Calculated properties

Zn3Te2Cl2 (space group I213) | PBE0-1/3+SOC | softest optical mode frequency at q = 0 (negative if unstable): 20.71 cm⁻¹
TaIrAu (space group Imm2) | DFT-PBEsol | softest optical mode frequency at q = 0 (negative if unstable): 98.19 cm⁻¹
Ni7Zn (space group Fm-3m) | DFT-PBEsol | softest optical mode frequency at q = 0 (negative if unstable): 141.2 cm⁻¹
AgHSe (space group Aem2), +3% biaxial strain in the (100) plane, other dimensions held | r2SCAN+D3(BJ) | softest optical mode frequency at q = 0 (negative if unstable): 43.53 cm⁻¹
KBaAs (space group F-43m) | PET-OMat-S (machine-learned potential) | softest optical mode frequency at q = 0 (negative if unstable): 100.2 cm⁻¹
Pb6Se3TeS2 (space group C2/m) | DFT-HSE06 | softest optical mode frequency at q = 0 (negative if unstable): -62.13 cm⁻¹
AuCuAl2Se4 (space group I-4), +2.25% shear strain between [100] and [001] | DFT-PBEsol | softest optical mode frequency at q = 0 (negative if unstable): 19.70 cm⁻¹
LaSi2Al2 (space group I4/mmm) | DFT-PBEsol | softest optical mode frequency at q = 0 (negative if unstable): 128.9 cm⁻¹ | phonon-limited in-plane resistivity ρab at room temperature: 31.95 uOhm cm | ρc (phonon-limited, 300 K): 14.34 uOhm cm | electron-phonon interaction constant lambda: 0.689 | electronic mean free path ℓ at room temperature: 5.304 nm
C15 Cr2Zr | DFT-HSE06 | softest optical mode frequency at q = 0 (negative if unstable): 191.1 cm⁻¹
Ag5InSb (space group P4/mmm) | PET-OMat-S (machine-learned potential) | softest optical mode frequency at q = 0 (negative if unstable): 60.06 cm⁻¹
V5Mo (space group P-3m1), +2.4% equibiaxial strain in (0001), other strain components zero | DFT-r2SCAN | softest optical mode frequency at q = 0 (negative if unstable): 166.8 cm⁻¹
HfTiSe2Te2 (space group P2/m) | rVV10 | softest optical mode frequency at q = 0 (negative if unstable): -91.74 cm⁻¹
YHgNS (space group R-3m) | r2SCAN+D3(BJ) | softest optical mode frequency at q = 0 (negative if unstable): 32.12 cm⁻¹
SrPtGa3 (space group I4mm), under an applied pressure of 5 GPa | DFT-PBEsol | softest optical mode frequency at q = 0 (negative if unstable): 76.99 cm⁻¹
RuRhPtAl3 (space group Amm2) | DFT-r2SCAN | softest optical mode frequency at q = 0 (negative if unstable): 112.0 cm⁻¹
CuInAl3GaO8 (space group R3m) | DFT-HSE06 | softest optical mode frequency at q = 0 (negative if unstable): 109.4 cm⁻¹
CaAuSb (space group P63mc), +1.2% uniaxial strain along [1-100] | PET-OMat-S (machine-learned potential) | softest optical mode frequency at q = 0 (negative if unstable): 43.61 cm⁻¹
Mg2HgZn2Te5 (space group R3m), under an applied pressure of 1 GPa | DFT-HSE06 | softest optical mode frequency at q = 0 (negative if unstable): 18.67 cm⁻¹
BeCd3S2Te2 (space group R3m) | DFT-r2SCAN | softest optical mode frequency at q = 0 (negative if unstable): 23.80 cm⁻¹
NbV5 (space group P-3m1) | PET-MAD-S 1.6 (machine-learned potential) | softest optical mode frequency at q = 0 (negative if unstable): 148.2 cm⁻¹
In7As2Sb5 (space group R3m) | DFT-PBEsol | softest optical mode frequency at q = 0 (negative if unstable): 20.19 cm⁻¹ | direction-averaged lattice contribution to the thermal conductivity at room temperature: 7.673 W/m-K | lattice thermal conductivity perpendicular to the c axis at room temperature: 7.931 W/m-K | κL,c(300 K): 7.158 W/m-K | average lattice thermal conductivity of the isotopically pure crystal at room temperature: 7.697 W/m-K
In2Al2NP3 (space group Pmm2), +3% uniaxial strain along [010] | DFT-r2SCAN | softest optical mode frequency at q = 0 (negative if unstable): 73.39 cm⁻¹
ScAgZnAl (space group F-43m), at the lattice parameters of ScCuZnAl | DFT-PBEsol | softest optical mode frequency at q = 0 (negative if unstable): 146.9 cm⁻¹ | electron-phonon interaction constant lambda: 0.259 | electronic mean free path ℓ at room temperature: 12.20 nm
ordered Ga0.2Al0.8P (space group I-4), (001)-plane biaxial strain: -0.8% | DFT-PBEsol | softest optical mode frequency at q = 0 (negative if unstable): 131.9 cm⁻¹ | direction-averaged lattice contribution to the thermal conductivity at room temperature: 36.56 W/m-K | lattice thermal conductivity perpendicular to the c axis at room temperature: 36.81 W/m-K | κL,c(300 K): 36.07 W/m-K | average lattice thermal conductivity of the isotopically pure crystal at room temperature: 37.26 W/m-K